Formula  System  Method  Remark  Result
clean Si(111)-2×2 with adatoms  reaction SiH3CH3(g) → SiH3* + CH3* (dissociative adsorption; SiH3 goes to the Si rest atom and CH3 to the Si adatom) at an adatom and the nearest rest atom (bare Si and bare Si), 1.54 nm² cell  transition-state theory on r2SCAN+rVV10  this method missed its lab check on barriers  log10 of the barrier-crossing rate in s⁻¹ per vacant site from the gas phase at 400 °C and 1 Torr -5.1; log10 of the barrier-crossing rate in s⁻¹ per vacant site from the gas phase at 600 °C and 1 Torr -3.5; log10 of the barrier-crossing rate in s⁻¹ per vacant site from the gas phase at 800 °C and 1 Torr -2.5; log10 of the barrier-crossing rate in s⁻¹ per vacant site from the gas phase at 1000 °C and 1 Torr -1.8; base-10 log of the elementary-step rate constant, in s⁻¹, from the adsorbed initial state at 400 °C 1.9; base-10 log of the elementary-step rate constant, in s⁻¹, from the adsorbed initial state at 600 °C 3.8
H-covered 4H-SiC(0001) with bilayer steps  reaction Al(CH3)3(g) + H* → Al(CH3)2* + CH4(g) (exchange with a surface group; the two bonds swap partners) at a surface C atom at a step's edge, 2.62 nm² cell  transition-state theory on HSE06-D3(BJ)//r2SCAN+rVV10  not checked against measurements  log10 r (r in s⁻¹ per free site), from the gas phase at 1 Torr and 1100 °C -3.8; log10 r (r in s⁻¹ per free site), from the gas phase at 1 Torr and 1350 °C -3.0; log10 r (r in s⁻¹ per free site), from the gas phase at 1 Torr and 1600 °C -2.4; log10[k(1100 °C)/s⁻¹], starting from the adsorbed state 6.0; log10[k(1350 °C)/s⁻¹], starting from the adsorbed state 7.0; log10[k(1600 °C)/s⁻¹], starting from the adsorbed state 7.7
a-SiO2 with Si-CH3 species at an areal density of 4.1 nm⁻²  etch step (*O)2Si(CH3)2 + HCl(g) → (*O)2SiCl(CH3) + CH4(g) (HCl replacing CH3), at the Si that starts bonded to O at 1.64, O at 1.65, C at 1.84 and C at 1.85 Å, whose 1.84 Å bond breaks, 1.45 nm² cell  transition-state theory on rev-vdW-DF2//r2SCAN+rVV10  r2SCAN+rVV10 missed its lab check on barriers; may include the release of crowding strain; one patch of a glass that a learned potential made; one site of one small amorphous model  log₁₀ of the barrier-crossing rate (s⁻¹ per free site) from the gas phase at 25 °C and 1 Torr -23.5; log₁₀ of the barrier-crossing rate (s⁻¹ per free site) from the gas phase at 250 °C and 1 Torr -12.4; log₁₀ of the barrier-crossing rate (s⁻¹ per free site) from the gas phase at 600 °C and 1 Torr -6.4; log base 10 of the per-second reaction rate constant of the adsorbed species at 25 °C -19.0; log base 10 of the per-second reaction rate constant of the adsorbed species at 250 °C -6.0; log base 10 of the per-second reaction rate constant of the adsorbed species at 600 °C 0.8
β-Si3N4(0001) with 6.0 NH2 and 6.0 NH per nm²  reaction N-ZrCl3* + NH3 → N-ZrCl2(NH2)* + HCl (co-reactant's ligand exchange; following N-H* + ZrCl4 → N-ZrCl3* + HCl; the grafted Zr is bonded to one N and three NH2 of the surface), 1.50 nm² cell  transition-state theory on RPBE//r2SCAN+rVV10  r2SCAN+rVV10 missed its lab check on barriers; the products lie above the transition state; the saddle may be that of another motion  log10 r (r in s⁻¹ per free site), from the gas phase at 1 Torr and 100 °C -10.9; log10 r (r in s⁻¹ per free site), from the gas phase at 1 Torr and 200 °C -7.8; log10 r (r in s⁻¹ per free site), from the gas phase at 1 Torr and 300 °C -5.7; log10 r (r in s⁻¹ per free site), from the gas phase at 1 Torr and 400 °C -4.3; log10[k(100 °C)/s⁻¹], starting from the adsorbed state -3.4; log10[k(200 °C)/s⁻¹], starting from the adsorbed state 0.0
otherwise H-covered Si(110)  reaction Ge2H6(g) → GeH3* + GeH3* (dissociative adsorption; GeH3 goes to the Si atom and GeH3 to the Ge atom) at two bonded surface atoms (bare Si and bare Ge), 1.25 nm² cell  transition-state theory on HSE06-D3(BJ)//r2SCAN+rVV10 with a CCSD(T) cluster correction  r2SCAN+rVV10 missed its lab check on barriers  log10 r (r in s⁻¹ per free site), from the gas phase at 1 Torr and 400 °C -0.1; log10 r (r in s⁻¹ per free site), from the gas phase at 1 Torr and 600 °C 0.3; log10 r (r in s⁻¹ per free site), from the gas phase at 1 Torr and 800 °C 0.6; log10 r (r in s⁻¹ per free site), from the gas phase at 1 Torr and 1000 °C 0.9; log10[k(400 °C)/s⁻¹], starting from the adsorbed state 7.6; log10[k(600 °C)/s⁻¹], starting from the adsorbed state 8.7
(111)-oriented germanium in which every top surface atom carries one Br atom  etch step (*Ge)3GeBr + HBr(g) → (*Ge)2GeBr2 + *GeH (HBr breaking the Ge-Ge back bond), 1.25 nm² cell  transition-state theory on RPBE//r2SCAN+rVV10  r2SCAN+rVV10 missed its lab check on barriers  log₁₀ of the barrier-crossing rate (s⁻¹ per free site) from the gas phase at 25 °C and 1 Torr -65.5; log₁₀ of the barrier-crossing rate (s⁻¹ per free site) from the gas phase at 250 °C and 1 Torr -36.3; log₁₀ of the barrier-crossing rate (s⁻¹ per free site) from the gas phase at 600 °C and 1 Torr -20.6
hydroxylated α-Al2O3(0001), with 15.3 bridging OH per nm²  reaction O-AlMe2* + H2O → O-AlMe(OH)* + CH4 (co-reactant's ligand exchange; following O-H* + AlMe3 → O-AlMe2* + CH4; the grafted Al is bonded to one O and one OH of the surface), 1.37 nm² cell  transition-state theory on RPBE//r2SCAN+rVV10  r2SCAN+rVV10 missed its lab check on barriers  log10 r (r in s⁻¹ per free site), from the gas phase at 1 Torr and 100 °C -4.6; log10 r (r in s⁻¹ per free site), from the gas phase at 1 Torr and 200 °C -3.4; log10 r (r in s⁻¹ per free site), from the gas phase at 1 Torr and 300 °C -2.5; log10 r (r in s⁻¹ per free site), from the gas phase at 1 Torr and 400 °C -1.9; log10[k(100 °C)/s⁻¹], starting from the adsorbed state 2.8; log10[k(200 °C)/s⁻¹], starting from the adsorbed state 4.7